{"compound": "Sc2SnSb", "space_group": "R-3m", "method": "DFT (LDA)", "V/N [A^3/atom]": 24}
{"compound": "KIF2", "space_group": "P63/mmc", "method": "WC", "V/N [A^3/atom]": 26}
{"compound": "Ba₄MgIn", "space_group": "P4/mmm", "method": "DFT-PBEsol", "lowest zone-centre optic mode frequency (negative when imaginary) [cm-1]": 27.34}
{"compound": "cubic Mn₂RuSn", "space_group": "F4̄3m", "method": "DFT-PBEsol", "remark": "doubtful; without LO-TO splitting", "maximum zone-center phonon frequency (no LO-TO splitting) [cm-1]": 244}
{"compound": "MgGeZn₃O₅", "space_group": "Imm2", "system": "at the lattice parameters of MgCdZn₃O₅", "method": "DFT-r2SCAN", "avg. NN distance rNN [Å]": 1.994, "mean distance d_avg of the 4 nearest atoms from the Ge site [Å]": 2.186}
{"compound": "Sr₂Pd₂Au₂Si₃Ge", "space_group": "C2", "method": "vdW-DF", "density of states within about 0.4 eV of the Fermi energy [states/eV per atom]": 0.434}
{"compound": "Nb₂GaAl₃", "space_group": "R3̄m", "method": "DFT-HSE06", "remark": "without LO-TO splitting", "maximum zone-center phonon frequency (no LO-TO splitting) [cm-1]": 539}
{"compound": "NaLiSn₂F₆", "space_group": "R3", "method": "DFT-PBEsol", "lowest zone-centre optic mode frequency (negative when imaginary) [cm-1]": 55.22, "mean electronic dielectric constant ε∞": 2.871, "mean long-wavelength refractive index": 1.694, "refractive index difference ne − no": -0.005}